* Al5 Co2 Ir1 Ni1 Ru1 (space group Amm2): DFT (PBEsol) formation energy -0.70 eV atom⁻¹
* CsHfCl3 (space group P63/mmc): MACE-MPA-0 (machine-learned potential) formation energy -1.66 eV atom⁻¹
* Al2 Hg4 Y3 (space group C2/m): HSE06 hybrid DFT formation energy -0.57 eV atom⁻¹
* Hf4 Nb1 Se6 Te6 V1 (space group P1): r²SCAN+rVV10 formation energy -1.05 eV atom⁻¹
* 211 MAX phase Nb₂AlC: DFT-LDA (remark: doubtful: it includes the strain energy of another functional's geometry) formation energy -0.60 eV atom⁻¹
* Au6 In1 Sn1 (space group Cmmm): r²SCAN-L (remark: doubtful: it includes the strain energy of another functional's geometry) formation energy -0.06 eV atom⁻¹
* Bi3 Ga4 Sb1 (space group R3m): MS0 (remark: doubtful: it includes the strain energy of another functional's geometry) formation energy -0.01 eV atom⁻¹
* Au5 Ba1 Mg5 Sr1 (space group Pmmm): DFT (PBEsol) formation energy -0.54 eV atom⁻¹
* Al2 C3 Zr5 (space group R3̄m): PET-OMat-S (machine-learned potential) formation energy -0.76 eV atom⁻¹
* nickel disilicide (space group Pnnm): RPA@r²SCAN formation energy -0.11 eV atom⁻¹ [lab value: NiSi2 (Fm-3m): formation enthalpy = -86.5 kJ/mol (298 K)]
* Fe2CoAlC (space group P4/mmm): r2SCAN meta-GGA (remark: doubtful) formation energy -0.05 eV atom⁻¹
* I2 S1 Sr2 (space group R3̄m): DFT-LDA formation energy -2.30 eV atom⁻¹